Calculated properties

crystal; symmetry; case; functional; remark; result
Y3CuAl3; P-1; Ga substitutional on Al (Ga_Al) (next to 2 Al), substitution level 1/12; r²SCAN; -; DOS within ~0.4 eV of E_F 0.721 states/eV per atom
Hf2In4Ga; P4/mbm; -; PET-OMAD-S (machine-learned potential); -; cell volume per atom 21.7 Å³/atom
Sc3Sb2S; P-3m1; (11-20)-oriented surface, 7.8 Å thick film; r2SCAN+SOC; -; work function Φ 3.93 eV
Co2Ni; I4/mmm; (100)-oriented surface, 6.1 Å thick film; LDA; -; total magnetic moment per atom 1.35 Bohr magnetons per atom
LiRhZn; Pm; -; HSE12+SOC; -; DOS within ~0.4 eV of E_F 0.252 states/eV per atom
CaRu2Ga3; Cmcm; -; HSE; -; theoretical band gap 0.00 eV
Hf2In5; -; (100)-oriented film, t ≈ 10 Å, outermost In atoms replaced with Mg; HSE12; -; theoretical band gap 0.00 eV
NaC2O2; P21/c; -; AM05; -; "theoretical largest energy gap near the Fermi level 2.461 eV; theoretical HOMO-LUMO gap 2.461 eV"
VGa2O4; Imma; neutral Ga vacancy (4-fold site), 28-atom cell, from the pure elements; GGA-PBEsol; doubtful: this method may have relaxed the cell to another structure than the given one; formation energy -0.06 eV
InGa2N2As; Imm2; -; r2SCAN+SOC; -; DOS within ~0.4 eV of E_F 0.096 states/eV per atom
EuIrSn2; Cmcm; (001) surface, 11.2 Å film; r²SCAN; -; total magnetic moment per atom 1.74 Bohr magnetons per atom
Cd5ZnS2Se4; P31m; -; Stillinger-Weber (force field); without LO-TO splitting; maximum zone-center phonon frequency (no LO-TO splitting) 363 cm⁻¹
Pd2Au2Cu; C2/m; Cd substituting for Pd (next to 7 Au, 3 Cu and 2 Pd), 12.5% Cd; HSE; -; DOS within ~0.4 eV of E_F 0.263 states/eV per atom
Ir4Co; I4/m; -; r²SCAN; doubtful: two programs disagree under PBEsol; total magnetic moment per atom 0.49 Bohr magnetons per atom
Pb5SnS4Se2; P-3m1; (10-10)-oriented surface, 3.6 Å thick film; r²SCAN; -; theoretical band gap 0.63 eV
Hf4Nb2Al3C3; C2/c; -; HSE; -; DOS within ~0.4 eV of E_F 0.275 states/eV per atom